Simulation summary

an antiparallel SnSe$_2$ homobilayer switching from AbC AcB to AbC BaC stacking by interlayer sliding (at 1 GPa vertical pressure, sites listed from the bottom up, capitals for anions) was studied in r2SCAN+rVV10 (remark: not checked against measurements), where its energy per unit length of a shear soliton (FK model) equals 0.928 eV/nm, its tensile domain wall energy (Frenkel-Kontorova model) equals 1.510 eV/nm and its tensile domain-wall width w from the Frenkel-Kontorova (FK) model equals 4.69 nm.
the Ba-Pd compound BaPd in Cmcm (r2SCAN-relaxed structure, a < c < b) was studied in HSE (remark: this method found a gap on its coarse mesh, which may be false), where its G/A (ballistic) across (001) equals 0.0944 ×10¹⁵ S/m², its G/A (ballistic) across (100) equals 0.0514 ×10¹⁵ S/m², its G/A (ballistic) across (010) equals 0.0592 ×10¹⁵ S/m², its G/A (ballistic) across (110) equals 0.0534 ×10¹⁵ S/m², its G/A (ballistic) across (101) equals 0.0813 ×10¹⁵ S/m² and its G/A (ballistic) across (011) equals 0.0934 ×10¹⁵ S/m².